Computed values

Crystal, System, Theory, Remark, Energy cost of releasing the etch product from the surface into the gas phase [eV]
"fluorinated α-Al2O3(0001), with 15.3 F per nm²", "reaction AlH* + 2 F* → Al vacancy + AlHF2(g) at a top Al atom (originally bonded to 3 O and 3 F), 1.37 nm² cell", ωB97M-V//r2SCAN+rVV10, not checked against measurements, 4.07
amorphous HfF4, "reaction HfBr4* → Hf vacancy + HfBr4(g) at a top Hf atom (originally bonded to 6 F), 1.39 nm² cell", r2SCAN+rVV10, not checked against measurements; a state may be metastable; one site of one small amorphous model, 1.94
"(10-10) surface of fluorinated wurtzite-type ZnO, 11.9 F atoms/nm²", "reaction Zn(N2H4)2* + 2 F* → Zn vacancy + ZnF2(N2H4)2(g) at a top Zn atom (originally bonded to 4 F and 1 O), 1.34 nm² cell", rev-vdW-DF2//r2SCAN+rVV10, "not checked against measurements; a state may be metastable; the surface is metastable, as it has a lower form", 3.00
ScF3(100) at its fivefold site, "reaction Sc(CH3)* + 2 F* → Sc vacancy + ScF2(CH3)(g) at a top Sc atom (originally bonded to 5 F), 1.62 nm² cell", HSE06-D3(BJ)//r2SCAN+rVV10, not checked against measurements; a state may be metastable; the vacancy's form may be peculiar to r2SCAN+rVV10, 5.44
amorphous HfO2 with 6.7 F/nm², "reaction Hf(CH3)* + 3 F* → Hf vacancy + HfF3(CH3)(g) at a top Hf atom (originally bonded to 5 F and 1 O), 1.19 nm² cell", RPBE//r2SCAN+rVV10, "not checked against measurements; one patch of a glass that a learned potential made; the surface is metastable, as it has a lower form", 1.38
(01-12) surface of α-AlF3 at its pentacoordinate site, "reaction Al(SCH3)* + 2 F* → Al vacancy + AlF2(SCH3)(g) at a top Al atom (originally bonded to 5 F), 1.92 nm² cell", ωB97M-V//r2SCAN+rVV10, not checked against measurements, 5.49
ZnF2 (110) surface, "reaction Zn(acac)2* → Zn vacancy + Zn(acac)2(g) at a top Zn atom (originally bonded to 5 F), 1.65 nm² cell", r2SCAN+rVV10, not checked against measurements; a state may be metastable; crowded by its periodic images, 2.98
LaF3 (0001) surface, "reaction La(hfac)3* → La vacancy + La(hfac)3(g) at a top La atom (originally bonded to 9 F), 1.33 nm² cell", r2SCAN+rVV10, not checked against measurements; a state may be metastable; crowded by its periodic images, 5.39
pristine rutile TiO2(110), "reaction Ti(CF3COO)4* + 4 H* (on O) → Ti vacancy holding 4 H + Ti(CF3COO)4(g) at a top Ti atom (originally bonded to 5 O), 1.15 nm² cell", HSE06-D3(BJ)//r2SCAN+rVV10, not checked against measurements; a state may be metastable; crowded by its periodic images; sensitive to the slab's thickness, 4.31
HfF4 (100) surface, "reaction HfCl2* + 2 F* → Hf vacancy + HfF2Cl2(g) at a top Hf atom (originally bonded to 6 F), 1.52 nm² cell", r2SCAN+rVV10, not checked against measurements; a state may be metastable, 3.41
"fluorinated m-HfO2(-111), F areal density 18.3 × 10¹⁴ cm⁻²", "reaction Hf(C2H5)3* + F* → Hf vacancy + HfF(C2H5)3(g) at a top Hf atom (originally bonded to already come out onto the surface, 6.3 Å from its site, and has 6 F), in a rebuilt form of the surface, 1.31 nm² cell", HSE06-D3(BJ)//r2SCAN+rVV10, "not checked against measurements; the surface has many rebuilt forms, and lower ones may exist; the surface is metastable, as it has a lower form", 2.72
Ru(0001) slab with an adatom, "reaction Ru(HCOO)* → Ru(HCOO)(g) at the added Ru atom (originally bonded to 3 Ru), 1.57 nm² cell", rev-vdW-DF2//r2SCAN+rVV10, not checked against measurements; its electronic state is in doubt, 5.69
bare MgO(100), "reaction MgCl2(NH3)2* + 2 H* (on O) → Mg vacancy holding 2 H + MgCl2(NH3)2(g) at a top Mg atom (originally bonded to 5 O), 1.41 nm² cell", r2SCAN+rVV10, not checked against measurements; a state may be metastable, 2.48
bare NiO(100), "reaction Ni(CH3COO)2* + 2 H* (on O) → Ni vacancy holding 2 H + Ni(CH3COO)2(g) at a top Ni atom (originally bonded to 5 O), 1.38 nm² cell", RPBE//r2SCAN+rVV10, not checked against measurements; a structure isn't fully relaxed; another spin state is close in energy, 0.56
amorphous AlOF, "reaction AlH3* → Al vacancy + AlH3(g) at a top Al atom (originally bonded to 4 F and 2 O), in a rebuilt form of the surface, 1.39 nm² cell", RPBE//r2SCAN+rVV10, not checked against measurements; a state may be metastable; one site of one small amorphous model, 1.47
MgF2 (110) surface, "reaction Mg(py)* + 2 F* → Mg vacancy + MgF2(py)(g) (py = pyridine) at a top Mg atom (originally bonded to 5 F), 1.58 nm² cell", ωB97M-V//r2SCAN+rVV10, not checked against measurements, 6.01